{"formula": "aqueous cleavage of the Si-O bond of Si(CH3)(OH)2-OSiH3 (a cluster model of a low-k organosilicate) by NH2OH (by its O)", "case": "microsolvated by 3 extra waters, 1 mol/L etchant, associative route", "xc": "ωB97M-V/SMD//B3LYP-D4", "remark": "this method missed its lab check; the change with temperature is unreliable", "Gibbs free energy of activation ΔG‡ at 80 °C for the greatest climb from the reactants or any previously reached minimum [kJ/mol]": 110.1, "log10 of the Eyring rate constant per bond (s⁻¹) at 80 °C and 1 M etchant": -3.4}
{"formula": "reaction Sn(GeH3)Cl3(g) → Sn(GeH3)Cl2(g) + Cl(g)", "xc": "B2GP-PLYP-D3(BJ)//ωB97X-D3(BJ)", "remark": "not checked against measurements", "ΔE_diss(0 K) [eV]": 3.63}
{"formula": "amorphous In-Ga-Zn oxide (In:Ga:Zn = 2:1:3)", "case": "In atom (neighbours O at 2.05, 2.14, 2.20, 2.21 and 2.32 Å; nearest metal Zn at 3.02 Å; 2.32 Å from the defect) at an O vacancy (charge +1; the missing O was bonded to 1 In, 1 Ga and 1 Zn; nearest metals Ga at 2.0 Å, Zn at 2.2 Å, In at 2.3 Å, In at 2.9 Å and Zn at 3.2 Å)", "xc": "HSE06 on r2SCAN geometries", "remark": "not checked against measurements; a learned potential made the glass; this method's Ga and In couplings were 30 to 70% too small in two measured radicals; the isotropic part lacks core polarization; this form is never the stable one in HSE06", "isotropic hyperfine interaction with the indium-115 nucleus [MHz]": 205, "¹¹⁵In A-tensor principal value (smallest by absolute value) [MHz]": 196, "A_mid(¹¹⁵In) (hyperfine principal value of intermediate magnitude) [MHz]": 196, "¹¹⁵In hyperfine interaction along the principal axis of strongest coupling [MHz]": 222}
{"formula": "[Mg(H2O)6]²⁺ + Cl⁻ = [MgCl(H2O)5]⁺ + H2O in aqueous solution", "xc": "ωB97M-V/C-PCM//B3LYP-D4 with no outer waters", "remark": "the same calculation in ωB97M-V/SMD missed its lab check", "log K for binding at 25 °C": 3.9}
{"formula": "alpha-cristobalite SiO2 (101) surface carrying 4.9 × 10¹⁴ single silanols/cm²", "case": "band of the torsion of OH bonded to Si (2 modes per cell) at the reacting site before the step Hf-O-H* + ZrCl4 → Hf-O-ZrCl3* + HCl (earlier: HfCl4 binds at O-H and loses Cl as HCl, then H2O replaces the grafted group's Cl with OH, releasing HCl (three times)), in-plane cell area of 1.6 nm²", "xc": "r2SCAN+rVV10", "remark": "such values missed their lab check in r2SCAN+rVV10", "harmonic vibrational frequency of the band's lowest mode [cm^-1]": 814, "harmonic vibrational frequency of the band's highest mode [cm^-1]": 839, "harmonic wavenumber for polarization perpendicular to the surface [cm^-1]": 816, "harmonic wavenumber for an electric field parallel to the surface [cm^-1]": 829}
{"formula": "clean RuAl(110)", "case": "surface Ru atom (bonded to 6 Al and 4 Ru, and to F and Si of the adsorbate; level with the adsorbate-free surface's top heavy atom) beside intact adsorbed SiF4, surface coverage 1.00 nm⁻²", "xc": "PBEsol ΔSCF on r2SCAN+rVV10 geometries", "remark": "its lab check passed, but had no case like this; partly dissociated, with a bond stretched by over 18%; its calibration, in a metal, may not carry over; at best metastable, as a reacted form is lower", "Fermi-referenced Ru 3d5/2 XPS binding energy calibrated to a single measured peak [eV]": 278.60}
{"formula": "Mo(110) (clean surface)", "case": "reaction Ru(EtCp)2 → C14H17Ru* + H* (by C-H scission; Ru(EtCp)2 = bis(ethylcyclopentadienyl)ruthenium) at a full inhibitor layer of butanal (bound by butanal → C4H7O* + ½ H2; 5.9 per nm²), less one molecule per cell,, A = 1.54 nm² per cell", "xc": "optB88-vdW//r2SCAN+rVV10", "remark": "not checked against measurements", "ΔETS (vs. separated reactants) [eV]": 1.18, "energy barrier with respect to the adsorbed state [eV]": 2.08, "change in transition-state energy on inhibition, inhibited minus uninhibited, most favourable site on each surface [eV]": 3.66, "reaction energy with the products still adsorbed, referenced to the separated reactants [eV]": 0.48}
{"formula": "an isolated pair of neutral Cl and Mn atoms", "case": "lowest electronic state found, relative to the separate atoms", "xc": "scalar-relativistic CCSD(T)", "remark": "not checked against measurements; less sure, as one determinant describes the pair poorly", "interaction energy at a separation of 1.5 Å [eV]": 5.462, "interaction energy at a separation of 1.6 Å [eV]": 2.321}
{"formula": "amorphous SiO2 sandwiched between Mo(110) electrodes, with extra oxygen at an areal density of 1.8 atoms/nm²", "case": "interface no. 1", "xc": "DFT-PBEsol", "remark": "one small model of the interface; the same calculation in HSE06 failed its lab check", "electron Schottky barrier height at the metal/oxide interface [eV]": 2.35}
{"formula": "dissociation step cyclo[CH(SiCl)CHCHCHCH]_ads → Cp_ads + SiCl_ads on a tetragonal MoSi2(112) slab terminated by Si", "xc": "optB88-vdW//rev-vdW-DF2", "remark": "not checked against measurements; the surface itself rearranges", "ΔE_rxn (species adsorbed separately) [eV]": 0.46}
{"formula": "hafnium(III) nitride", "sg": "No. 225", "case": "silver-for-hafnium substitution (Ag_Hf)", "xc": "RPBE on r2SCAN geometries", "remark": "not checked against measurements", "heat of solution of silver (references: bulk Ag and bulk Hf) [eV]": 4.15}
{"formula": "β-trisilicon tetranitride", "sg": "No. 176", "case": "lithium interstitial (Li_i), charge state +1", "xc": "DFT-r2SCAN", "interatomic separation r(Li-N) for the 6 N atoms closest to Li [Å]": 2.44}